DFT results

## Ir2SeSF2 (Pm)
rVV10 results
calculated bandgap energy: 0.97 eV

## CdMg3S2Te2 (Pm), -1.5% biaxial strain in the (001) plane
PBEsol results
remark: without LO-TO splitting
highest phonon wavenumber at q = 0 (without LO–TO splitting): 350 cm^-1